Crystal & Symmetry & Method & Result \\
\hline
Ca2BiIrO6 & R-3 & DFT (r2SCAN) & dNN(Ir–O) 1.98 Å; dNN(Bi–O) 2.32 Å; dNN(Ca–O) 2.32 Å \\
Ti4Ni3 & R-3 & DFT (r2SCAN) & dNN(Ti–Ni) 2.47 Å; shortest Ti–Ti bond length 2.58 Å \\
Ni2RhBi4 & C2/m & DFT (r2SCAN) & dNN(Ni–Bi) 2.64 Å; dNN(Rh–Bi) 2.74 Å \\
YMg3 & Pm-3m & DFT (r2SCAN) & dNN(Y–Mg) 3.30 Å \\
TiRuP & Pnma & DFT (r2SCAN) & dNN(Ru–P) 2.34 Å; dNN(Ti–P) 2.63 Å \\
ZrPdZn & P63/mmc & DFT (r2SCAN) & dNN(Pd–Zn) 2.61 Å; shortest Zr–Zr bond length 2.81 Å \\
LiPt3B & P-62m & DFT (r2SCAN) & dNN(Pt–B) 2.14 Å; shortest Li–Li bond length 2.78 Å \\
BaGeMoO6 & P312 & DFT (r2SCAN) & dNN(Ge–O) 1.90 Å; dNN(Mo–O) 1.92 Å; dNN(Ba–O) 2.71 Å \\
KAgAl2Cl8 & R-3 & r2SCAN+rVV10 & dNN(Al–Cl) 2.14 Å; dNN(Ag–Cl) 2.75 Å; dNN(K–Cl) 3.49 Å \\
C29H33BNO2P & P1 & r2SCAN+rVV10 & dNN(H–O) 0.97 Å; dNN(C–H) 1.08 Å; dNN(H–B) 1.21 Å; dNN(C–O) 1.35 Å; shortest C–C bond length 1.38 Å; dNN(C–N) 1.46 Å \\
LaGa2Al6 & P4/mmm & DFT (r2SCAN) & shortest Ga–Ga bond length 2.50 Å; dNN(Ga–Al) 2.63 Å; shortest Al–Al bond length 2.85 Å; dNN(La–Ga) 3.19 Å \\
FrTl2Cl3 & I4/mmm & r2SCAN+rVV10 & dNN(Tl–Cl) 3.03 Å; dNN(Fr–Cl) 3.33 Å \\
GdPuO4 & I41/amd & DFT (r2SCAN) & dNN(Pu–O) 2.27 Å; dNN(Gd–O) 2.37 Å \\
Cr6CN2 & P-31m & DFT (r2SCAN) & dNN(Cr–N) 1.98 Å; dNN(Cr–C) 1.99 Å \\
Ca3Ni3Zn & Cmcm & DFT (r2SCAN) & shortest Ni–Ni bond length 2.38 Å; dNN(Ni–Zn) 2.45 Å; dNN(Ca–Ni) 2.81 Å \\
Mo4O4(PO4)5 & Cc & r2SCAN+U & dNN(P–O) 1.49 Å; dNN(Mo–O) 1.66 Å \\
Mn2AgAl3 & P4/mmm & DFT (r2SCAN) & dNN(Mn–Al) 2.63 Å; shortest Ag–Ag bond length 2.81 Å \\
Ta5VMo6 & Immm & DFT (r2SCAN) & dNN(V–Mo) 2.73 Å; dNN(Ta–Mo) 2.74 Å \\
Na3Sc3PuS8 & R-3m & DFT (r2SCAN) & dNN(Sc–S) 2.60 Å; dNN(Pu–S) 2.67 Å; dNN(Na–S) 2.88 Å \\
Cs2CdBr2F2 & I4/mmm & r2SCAN+rVV10 & dNN(Cd–F) 2.41 Å; dNN(Cd–Br) 2.66 Å; dNN(Cs–F) 3.10 Å \\
FeCoGa2 & P4/mmm & DFT (r2SCAN) & dNN(Co–Ga) 2.51 Å; dNN(Fe–Ga) 2.51 Å \\
Zr2MnRh & P4/mmm & DFT (r2SCAN) & dNN(Zr–Mn) 2.85 Å; dNN(Zr–Rh) 2.85 Å \\
CoAgZn2 & P4/mmm & DFT (r2SCAN) & dNN(Co–Zn) 2.49 Å; dNN(Ag–Zn) 2.75 Å \\
LaCo6Si4 & P-6m2 & DFT (r2SCAN) & dNN(Co–Si) 2.31 Å; dNN(La–Si) 2.97 Å \\
Ba6S2I3Br & C2/m & r2SCAN+rVV10 & dNN(Ba–S) 3.11 Å; dNN(Ba–Br) 3.25 Å; dNN(Ba–I) 3.46 Å \\
Pd6Ag2Sn & C2/m & DFT (r2SCAN) & dNN(Pd–Sn) 2.70 Å; shortest Pd–Pd bond length 2.72 Å; dNN(Pd–Ag) 2.74 Å \\
Lu2FeB6 & Pbam & DFT (r2SCAN) & shortest B–B bond length 1.68 Å; dNN(Fe–B) 2.24 Å; dNN(Lu–B) 2.49 Å \\
CdPdNpO6 & P-31c & DFT (r2SCAN) & dNN(Pd–O) 2.01 Å; dNN(Np–O) 2.07 Å; dNN(Cd–O) 2.30 Å \\
NaInGe2Cl6 & C2/c & r2SCAN+rVV10 & dNN(Ge–Cl) 2.32 Å; dNN(Na–Cl) 2.82 Å; dNN(In–Cl) 3.15 Å \\
HgCdRe2O8 & C2/m & r2SCAN+rVV10 & dNN(Re–O) 1.70 Å; dNN(Cd–O) 2.25 Å; dNN(Hg–O) 3.44 Å \\
LaYCo17 & R3m & DFT (r2SCAN) & shortest Co–Co bond length 2.29 Å; dNN(Y–Co) 2.99 Å; dNN(La–Co) 3.00 Å \\
Y2Cu7Al & P-4m2 & DFT (r2SCAN) & shortest Cu–Cu bond length 2.40 Å; dNN(Cu–Al) 2.48 Å; dNN(Y–Cu) 2.95 Å \\